| compound | space group | case | theory | work function [eV] |
|---|---|---|---|---|
| BaMn3O6 | C2/m | (010) surface | r²SCAN | 4.21 |
| NiNbAs₂ | Pnma, #62 | (102) surface, non-spin-polarized | r²SCAN | 4.79 |
| GaZn₃Li | P2₁/m, #11 | (102) surface | r²SCAN | 4.00 |
| Al₂CuRh₃ | P3̄m1, #164 | (112̄0) surface | r²SCAN | 4.81 |
| ZnZr₃N | Cmcm, #63 | (010) surface | r2SCAN+rVV10 | 4.00 |
| Sc2AsS | R-3m | (10-14) surface | r²SCAN | 3.25 |
| GaHfCu₂ | P6₃/mmc, #194 | (112̄0) surface | r²SCAN | 4.73 |
| Pt₃Gd | Pm3̄m, #221 | (110) surface | r²SCAN | 4.19 |
| Mo₂Ti₂C₃ | C2/m, #12 | (001) surface | GGA-PBEsol | 3.83 |
| Mo₂W₂V | C2/m, #12 | (111) surface | r²SCAN | 4.69 |
| MnCoAl2 | P4/mmm | (102) surface | r²SCAN | 4.74 |
| Co₄Mn₃Ge | R3̄m, #166 | (011̄5) surface | r²SCAN | 4.15 |
| GaBaGe | P6₃/mmc, #194 | (112̄0) surface | r2SCAN+rVV10 | 3.31 |
| AlPtSc | Pnma, #62 | (101) surface | r²SCAN | 3.65 |
| Sc₈CN₃ | R3̄m, #166 | (0001) surface | r²SCAN | 4.41 |
| Au₃Ca₅ | I4/mcm, #140 | (102) surface | r2SCAN+rVV10 | 2.98 |
| Zr₂HfSi₂ | P4/mbm, #127 | (100) surface | r²SCAN | 3.69 |
| AlRu₃Gd₂ | P6₃/mmc, #194 | (101̄0) surface | r²SCAN | 3.20 |
| Zn₂Sr₃As₄ | C2/m, #12 | (201̄) surface | r²SCAN | 2.26 |
| Sc₄GeS₃ | I4/mmm, #139 | (100) surface | r²SCAN | 3.22 |
| Ga₇PdPr₂ | P4̄m2, #115 | (112) surface | r²SCAN | 3.98 |
| Zr₃La₂Si₄ | P2₁/c, #14 | (001) surface | r²SCAN | 3.15 |
| TcSc₃ | P6₃/mmc, #194 | (202̄1) surface | r2SCAN+rVV10 | 3.37 |
| HfNb2Mo | Immm | (101) surface | r²SCAN | 3.71 |